DFT results

r2SCAN with semicore states run on non-crystalline InGaZnO4 formed by cooling at 3 kelvin per picosecond, In atom (bonded to 5 O at 2.03 to 2.27 Å), pristine structure from quench run 5 (remark: such values missed their lab check, which had only other elements; a learned potential made the glass) finished: ¹¹⁵In NQCC (C_Q) = 160 MHz